compound, symmetry, case, functional, remark, result
Cr2MgNiO8, C2/m, -, PBEsol, -, average distance from Mg to its 6 nearest neighbors 2.088 Å; average distance from Ni to its 6 nearest neighbors 1.982 Å
ordered Hf0.5Ti0.5Cl4, P2, "neutral V_Cl center (site 3 of 4), 30-atom cell, chemical potentials of the pure elements", MACE-MPA-0+D3(BJ) (machine-learned potential), -, formation energy 2.16 eV
Cu3Ni2, Immm, "(001) face, 19.0 Å thick film", PBE, -, mean distance to the closest neighbouring atom 2.474 Å; z_max − z_min of the slab's atomic positions 17.56 Å; minimum interatomic distance 2.448 Å
Ge2STe, Cm, "Sb substituting for Ge (site 1 of 2), 1 in 18", r2SCAN, doubtful: it includes the strain energy of another functional's geometry, substitutional energy 0.53 eV
BrCaPSr, -, "film, in (110) orientation,, thickness ≈ 9 Å, indices referred to the ordered cell", HSE06, -, computed smallest valence-to-conduction band gap at the same k-point 1.318 eV
Al2B4P5N, Cm, -, PET-MAD-S 1.6 (machine-learned potential), -, incompressibility 154 GPa
Ga6TeSe3S2, Cm, -, r²SCAN+rVV10, doubtful, CBM effective mass 0.34 m₀
NaCl-type barium selenide, -, "(110) face, 13.9 Å thick film", SCAN, doubtful: it includes the strain energy of another functional's geometry, specific surface energy 0.68 J m-2